{"formula": "trigonal In3Se2Te2", "sg": "P-3m1, trigonal", "xc": "r2SCAN+rVV10", "volume [Å³/atom]": 32}
{"formula": "tetragonal FeIn31O32", "sg": "I4mm, tetragonal", "xc": "HSE06", "calculated band gap [eV]": 1.6}
{"formula": "triclinic B2CaGe2O8(1-10) surface", "sg": "P-1, triclinic", "xc": "r2SCAN+rVV10", "ionization energy [eV]": 6.6}
{"formula": "triclinic AuCa35N12Te18", "sg": "P1, triclinic", "xc": "HSE06", "calculated band gap [eV]": 0.9}
{"formula": "Cd(OH)F", "sg": "Pmn21", "xc": "DD-RSH-CAM", "calculated band gap by DD-RSH-CAM [eV]": 6.20}
{"formula": "monoclinic C2Ho2Se(101) surface", "sg": "C2/c, monoclinic", "xc": "r2SCAN", "work function [eV]": 2.9}
{"formula": "alpha-GeMg2O4", "xc": "HSE06", "calculated least direct gap [eV]": 5.47, "observed": "GeMg2O4 (spinel, Fd-3m): optical gap = 5.1 eV (film, spectroscopic ellipsometry)"}
{"formula": "tetragonal Co8Ir", "sg": "I4/mmm, tetragonal", "xc": "r2SCAN", "formation energy [eV/atom]": 0.0}
{"formula": "orthorhombic CaP3Pd4", "sg": "Pnma, orthorhombic", "xc": "r2SCAN", "volume [Å³/atom]": 17}
{"formula": "Ca3CuAg", "sg": "P21/m", "xc": "r2SCAN+rVV10", "bulk modulus [GPa]": 33}
{"formula": "TeSe", "sg": "P1", "xc": "HSE06 with spin-orbit coupling", "calculated band gap [eV]": 0.9, "observed": "Se0.5Te0.5 (alloy, P3121): optical gap = 0.75 eV (approximate, nominal composition, optical absorption)"}
{"formula": "monoclinic Mo2O8Zr(11-1) surface", "sg": "C2/c, monoclinic", "xc": "r2SCAN", "surface energy [J/m2]": 0.6}
{"formula": "orthorhombic Fe2O4Zn", "sg": "Imma, orthorhombic", "xc": "r2SCAN+U", "density [g/cm³]": 5.38, "energy above competing phases [meV/atom]": 23, "observed": "Fe2O4Zn (spinel, Fd-3m): density = 5.33 g/cm³ (X-ray density)"}
{"formula": "tetragonal As4BeCdSn2", "sg": "I-4, tetragonal", "xc": "r2SCAN", "shear modulus [GPa]": 34, "Young's modulus [GPa]": 86}
{"formula": "triclinic Ag16Hg7Se32Sn8V", "sg": "P1, triclinic", "xc": "r2SCAN+rVV10", "formation energy [eV/atom]": -0.3}
{"formula": "tetragonal PrPt2Zn4(211) surface", "sg": "P42/mnm, tetragonal", "xc": "r2SCAN", "surface energy [J/m2]": 1.2}
{"formula": "perovskite CaMnO3", "sg": "Pnma, orthorhombic", "xc": "r2SCAN+U", "volume [Å³/atom]": 10}
{"formula": "orthorhombic Ag7Al5Dy", "sg": "Imm2, orthorhombic", "xc": "r2SCAN", "remark": "4f moments left out", "net magnetic moment [μB/atom]": 0.0}
{"formula": "orthorhombic CuGePS", "sg": "Pca21, orthorhombic", "xc": "the study of doping limits (r2SCAN, against HSE06's band edges)", "p-type doping limit above the valence-band top [eV]": -0.52, "n-type doping limit below the conduction-band bottom [eV]": 0.15}
{"formula": "trigonal Ag4InLi4(10-11) surface", "sg": "P-3m1, trigonal", "xc": "r2SCAN", "surface energy [J/m2]": 0.8}
{"formula": "PbO", "sg": "Fm-3m", "case": "no spin", "xc": "r2SCAN", "calculated band gap [eV]": 0.0, "observed": "PbO (phase not stated): band gap = 2.0 eV (indirect)"}
{"formula": "monoclinic Bi5KNb4O18", "sg": "Cm, monoclinic", "xc": "r2SCAN", "shear modulus [GPa]": 50, "Young's modulus [GPa]": 117}
{"formula": "HgCd4S5", "sg": "R3m", "case": "(11-20) surface", "xc": "RPBE", "remark": "relaxed again to a volume 9% larger than its try's", "adsorption energy of H by RPBE [eV]": 0.54}
{"formula": "orthorhombic AsSbSe3", "sg": "Pnma, orthorhombic", "case": "Sn dopant on a Sb site", "xc": "the study of a defect in HSE06 (with r2SCAN+rVV10's lattice and size correction)", "defect's donor level by HSE06, below the conduction-band bottom [eV]": 0.72, "defect's acceptor level by HSE06, above the valence-band top [eV]": 0.28, "defect's deepest level by HSE06, from the nearer band edge [eV]": 0.28}
{"formula": "hexagonal As4Pd6Sr", "sg": "P-6m2, hexagonal", "xc": "r2SCAN", "formation energy [eV/atom]": -0.6}
{"formula": "tetragonal AsBe2Ta5", "sg": "I4/mcm, tetragonal", "xc": "r2SCAN", "shear modulus [GPa]": 132, "Young's modulus [GPa]": 328}
{"formula": "orthorhombic AsBeGeP", "sg": "I212121, orthorhombic", "xc": "HSE06 with spin-orbit coupling where it matters, averaged at 300 K, over all directions", "mean hole mass in HSE06 [mₑ]": 0.37}
{"formula": "monoclinic CaO2", "sg": "C2/c, monoclinic", "xc": "r2SCAN", "net magnetic moment [μB/atom]": 0.0}
{"formula": "trigonal AuLaP2Zn(0001) surface", "sg": "P3m1, trigonal", "xc": "r2SCAN", "surface energy [J/m2]": 0.6}
{"formula": "Hf2ZrN2", "sg": "R-3m", "case": "(01-18) surface", "xc": "r2SCAN+rVV10", "work function [eV]": 2.9}
{"formula": "MnAl2O4 spinel", "sg": "Fd-3m", "xc": "r2SCAN", "volume [Å³/atom]": 10}
{"formula": "monoclinic CaO3Se", "sg": "P21/c, monoclinic", "xc": "r2SCAN", "density [g/cm³]": 3.91, "energy above competing phases [meV/atom]": -84, "cohesive energy [eV/atom]": 4.66}